marcasite-type ruthenium dinitride, ruthenium-site bismuth, 1 in 8; DFT-HSE06 (remark: doubtful: it includes the strain energy of another functional's geometry); substitution energy 3.3 eV
MoCr2 intermetallic [P63/mmc]; DFT-PBEsol; volume 13 Å³ per atom
S4 Se4 Sn3 Ta1 [Pm], isolated sheet, 3 layers; N12 (remark: doubtful); density of states within about 0.2 eV of the Fermi level 0.237 states/eV per atom
Al3 In1 P2 Sb2 [P3m1], (11-20)-oriented surface, 8.3 Å film; DFT-HSE06; calculated smallest direct gap 1.937 eV